Simulation summary

According to r²SCAN+rVV10, hexagonal Ti₃Al(10-10)/cubic GaN(100) has a shortest distance across of 1.96 Å and an interface dipole of -3.16 eV. At the DFT-r2SCAN level, a-HfO₂ with a Ni₃W overlayer (remark: a learned potential made the glass) shows a work function of the parted electrode of 4.429 eV and a unrelaxed work of separation of 2.046 J/m². According to r²SCAN+rVV10, cubic LuMg(100)/rhombohedral Al₂O₃(11-23) (remark: this method failed a lab check: work of separation) has a work of separation of 2.59 J/m². According to r²SCAN+rVV10, cubic YPd₃(110)/hexagonal CaIn₂P₂(10-10) (remark: this method failed a lab check: work of separation) has a work of separation of 1.95 J/m². At the r²SCAN with HSE06 band edges level, a-ZrO₂ with an Ag₃Mg overlayer (remark: a learned potential made the glass; doubtful) shows a hole barrier of 4.283 eV. At the r²SCAN with HSE06 band edges level, the interface between CoSn₂ and 3C-SiC(110) (remark: this method failed its lab check) shows an electron barrier of 0.62 eV and a hole barrier of 1.60 eV. According to r²SCAN+rVV10, Fd-3m Fe3O4(110) on F-43m InP(110) has a shortest distance across of 2.22 Å and an interface dipole of 0.14 eV. According to r²SCAN with HSE06 band edges, a-ZrO₂ with a crystalline TcW overlayer, with 4.5 interfacial O atoms per nm² (remark: a learned potential made the glass; doubtful) has a hole barrier of 3.425 eV. According to r²SCAN with HSE06 band edges, ZrNi on InAlP2(001) (remark: this method failed its lab check) has an electron barrier of 1.04 eV and a hole barrier of 1.19 eV. According to r²SCAN+rVV10, trigonal Sb₂Te(0001)/hexagonal Ru₇B₃(0001) has a work of separation of 3.00 J/m², a shortest distance across of 2.64 Å and a contact potential of -0.38 eV. At the r²SCAN+rVV10 with HSE06 band edges level, Pt(111) deposited on corundum-type Al₂O₃(01−12) shows an electron barrier of 4.66 eV. At the r²SCAN+rVV10 level, Sn(100) deposited on MgAl₂O₄(001) (remark: this method failed a lab check: a work of adhesion's change between two substrates) shows a work of separation of 0.41 J/m², a work of adhesion (at most twice the metal's surface energy) of 0.41 J/m² and a contact angle of 108 degrees. According to r²SCAN+rVV10, cubic ZrIr₃(110)/monoclinic Cu₂GeSe₃(010) has a shortest distance across of 2.36 Å and an interface dipole of -0.09 eV. At the r²SCAN+rVV10 level, rhombohedral In₆WO₁₂(11-20)/rhombohedral NaRhO₂(0001) shows a work of separation of 1.43 J/m², a shortest distance across of 2.17 Å and an interface dipole of 1.69 eV. According to r²SCAN with HSE06 band edges, YSb on ZnTe(001) (remark: this method failed a lab check: a barrier's change between two contacts on one III–V crystal; this method failed a lab check: a barrier's change between two nitrides or other such compounds on Si or Ge) has an electron barrier of 1.26 eV and a hole barrier of 0.70 eV. At the r²SCAN+rVV10 with HSE06 band edges level, tetragonal FePd(100) on a tetragonal InGaSb₂(100) [zincblende (110)] substrate (remark: this method failed a lab check: a barrier's change between two metals on one substrate) shows an electron barrier of 0.03 eV and a hole barrier of 0.09 eV. At the HSE06 with spin–orbit coupling level, InGaN (In fraction 0.1875)/AlGaN (Al fraction 0.0625) on a (0001) ZnO substrate shows an electron barrier from the first layer into the second of 0.525 eV, a calculated first layer's gap of 2.402 eV and a calculated second layer's gap of 3.141 eV. According to r²SCAN+rVV10 with HSE06 band edges, orthorhombic GeF₂(011)/cubic InSb(110) has a valence offset (film less substrate) of -2.78 eV and a conduction offset (film less substrate) of 2.28 eV. According to r²SCAN+rVV10, Fd-3m HfMo2(110) on C2/c Cu6Sn5(001) has a work of separation of 3.55 J/m², a shortest distance across of 2.58 Å and a contact potential of -0.34 eV. At the r²SCAN+rVV10 with HSE06 band edges level, R-3m LiPb(11-20) on Ia-3 In2O3(110) (remark: this method failed a lab check: a barrier's change between two metals on one substrate) shows an electron barrier of -0.13 eV and a hole barrier of 2.73 eV. According to r²SCAN+rVV10, cubic BaF₂(111)/graphene (remark: this method missed its lab check) has a static permittivity of the film along the normal of 7.40. At the a dielectric-dependent hybrid with spin–orbit coupling level, Ba₀.₅Pb₀.₅HfO₃/Sr₀.₅Pb₀.₅Hf₀.₇₅Sn₀.₂₅O₃ on a (001) Sr₀.₅Pb₀.₅Hf₀.₇₅Sn₀.₂₅O₃ substrate (remark: this method failed a lab check: barrier for electrons) shows an electron barrier from the first layer into the second of 0.178 eV. According to r²SCAN+rVV10, Pt(001) deposited on Ta₃N₅(110) (remark: this method failed its lab check) has a work of separation of 2.12 J/m², a work of adhesion (at most twice the metal's surface energy) of 2.12 J/m² and a contact angle of 99 degrees. At the r²SCAN with HSE06 band edges level, the interface between TaAl₃ and SiGe(001) (remark: this method failed its lab check) shows an electron barrier of 0.47 eV and a hole barrier of 0.56 eV. At the r²SCAN with HSE06 band edges level, the interface between PdIn and Ga₂AsSb(110) (remark: this method failed a lab check: a barrier's change between two contacts on one III–V crystal; this method failed a lab check: a barrier's change between two nitrides or other such compounds on Si or Ge) shows an electron barrier of 0.18 eV and a hole barrier of 0.23 eV. At the r²SCAN+rVV10 with HSE06 band edges level, cubic LaRh₂(111) on a monoclinic Ta₂O₅(100) substrate (remark: this method failed a lab check: a barrier's change between two metals on one substrate) shows an electron barrier of 0.34 eV and a hole barrier of 4.35 eV. At the DFT-r2SCAN level, interfacial arsenic impurity on silicon lattice sites, ZrSi₂(010) on Si(001) (impurity sheet density 1.69×10¹⁴ cm⁻²) (remark: an idealized interface; this method failed its lab check) shows an electron barrier of 0.19 eV and a hole barrier of 0.59 eV. According to r²SCAN+rVV10, tetragonal InGaSb₂(100) [zincblende (110)]/cubic Xe(100) has a work of separation of 0.14 J/m², a shortest distance across of 4.14 Å and an interface dipole of 0.22 eV. At the r²SCAN+rVV10 level, hexagonal Be(0001)/cubic Ti₃AlC(111) shows a work of separation of 4.09 J/m², a shortest distance across of 1.75 Å and a contact potential of 0.03 eV. At the dielectric-dependent PBE0 level, amorphous Al0.9Sc0.1O1.5 on 4H-SiC (remark: a learned potential made the glass) shows a calculated insulator gap of 7.000 eV. At the r²SCAN+rVV10 with HSE06 band edges level, tetragonal InGaSb₂(100) [zincblende (110)]/monoclinic SrAl₄O₇(001) shows a valence offset (film less substrate) of 3.23 eV and a conduction offset (film less substrate) of -2.25 eV. At the r²SCAN+rVV10 level, Pd(001) deposited on polar orthorhombic hafnia-type ZrO₂(110) (remark: this method failed a lab check: a work of adhesion's change between two substrates) shows a work of separation of 1.55 J/m², a work of adhesion (at most twice the metal's surface energy) of 1.55 J/m² and a contact angle of 105 degrees.